Calculated properties

Ba2MgH6 [P-3m1, no. 164], mobile electrons; HSE06 + SOC; thermoelectric power (TEP) at 900 K with doping of 1e+18 per cubic centimetre -689 μV K⁻¹; thermoelectric power (TEP) at 900 K with doping of 1e+19 per cubic centimetre -492 μV K⁻¹; thermoelectric power (TEP) at 900 K with doping of 1e+20 per cubic centimetre -300 μV K⁻¹; thermoelectric power (TEP) at 900 K with doping of 1e+21 per cubic centimetre -132 μV K⁻¹
WO3 [P63/mcm], holes; r2SCAN + SOC; thermoelectric power (TEP) at 900 K with doping of 1e+18 per cubic centimetre 807 μV K⁻¹; thermoelectric power (TEP) at 900 K with doping of 1e+19 per cubic centimetre 613 μV K⁻¹; thermoelectric power (TEP) at 900 K with doping of 1e+20 per cubic centimetre 414 μV K⁻¹; thermoelectric power (TEP) at 900 K with doping of 1e+21 per cubic centimetre 214 μV K⁻¹
CaSnTeO6 [P-31c, no. 163], p-type carriers; HSE06 + SOC (remark: The holes are so heavy that they may hop rather than move in bands, which the calculation assumes); thermoelectric power (TEP) at 900 K with doping of 1e+18 per cubic centimetre 877 μV K⁻¹; thermoelectric power (TEP) at 900 K with doping of 1e+19 per cubic centimetre 679 μV K⁻¹; thermoelectric power (TEP) at 900 K with doping of 1e+20 per cubic centimetre 481 μV K⁻¹; thermoelectric power (TEP) at 900 K with doping of 1e+21 per cubic centimetre 284 μV K⁻¹
Ta2O5 [C2/m], electrons; r2SCAN + SOC; thermoelectric power (TEP) at 900 K with doping of 1e+18 per cubic centimetre -668 μV K⁻¹; thermoelectric power (TEP) at 900 K with doping of 1e+19 per cubic centimetre -471 μV K⁻¹; thermoelectric power (TEP) at 900 K with doping of 1e+20 per cubic centimetre -283 μV K⁻¹; thermoelectric power (TEP) at 900 K with doping of 1e+21 per cubic centimetre -132 μV K⁻¹